Calculated properties

According to SevenNet-0 (machine-learned potential), AgCu$_{6}$Ni in #10 has a bulk modulus B$_{0}$ of 135 GPa.